[r²SCAN+rVV10] hydrogen-containing amorphous carbon (36 at.% H, cell formula C96H54), reaction C=C + HCl → C(Cl)-CH of one molecule with one C=C bond, at one 1.34 Å bond picked for a low transition state, with the attacked C bonded to 3 C, and the double bond's other C to 1 H and 2 C at angles of 119° and 126° to the bond, in the product (remark: the glass is a bond-switching model): Bader charge on the attacked C atom = 0.12 e, net Bader charge of the other C atom of the double bond = 0.03 e, Bader charge of the chlorine from the molecule = -0.33 e, net Bader charge on the transferring H = 0.00 e